## Bi1 O4 Os1 in #52
r2SCAN linear response results
width of the magnon spectrum calculated by linear response: 143 meV
θ_CW (linear response): -552 K
spin-wave velocity v_sw from linear-response theory: 57.4 km/s
mean-field Néel temperature T_N from linear-response theory: 580 K